First-principles data

When a lithium-on-titanium substitution in TiTaN₂ (space group I4₁/amd, no. 141) (ordered alloy) is calculated with RPBE on r2SCAN geometries (remark: not checked against measurements), the solution energy (against bulk Li and bulk Ti) is 0.08 eV.

When silver in an interstitial position in Ta (space group Im3̄m, no. 229) is calculated with PBEsol on r2SCAN geometries (remark: not checked against measurements), the solution energy (against bulk Ag) is 5.48 eV.

We ran PBEsol on r2SCAN geometries on gallium interstitial in amorphous SiO₂ (charge state +3, EF at midgap, averaged over the lowest-energy site of each cell) (remark: not checked against measurements; a learned potential made the glass) and found that its solution energy (against bulk Ga) is 6.32 eV and its solution energy (against a free Ga atom) is 3.25 eV.

We ran PBEsol on r2SCAN geometries on a zirconium-on-aluminum substitution in TiAl₃ (space group I4/mmm, no. 139) (most favorable crystallographically distinct site) (remark: not checked against measurements) and found that its solution energy (against bulk Zr and bulk Al) is 0.47 eV.